With DFT (LDA), we obtain for alpha-krypton difluoride (external pressure of 8 GPa) a wavenumber of the lowest-lying optical phonon at the Brillouin zone centre (negative if imaginary) of 229.6 cm-1.

With DFT (r2SCAN), we obtain for In6AlAsSb6 in Imm2 a mass density of 5.428 g cm⁻³, an average nearest-neighbor distance of 2.744 Å, an a-axis length of 4.551 Å, a b-axis length of 31.96 Å, a c-axis lattice parameter of 6.399 Å and an average distance between In and its 4 nearest neighbours of 2.812 Å.

With hybrid DFT (HSE06), we obtain for InB3As4 in Cm an E<sub>f</sub> of 0.12 eV/atom.

With DFT (PBEsol), we obtain for hexagonal TaRhCo in P6<sub>3</sub>/mmc, no. 194 (+3% (0001) biaxial strain) (remark: without LO-TO splitting) a highest Γ-point phonon frequency of 283 cm-1.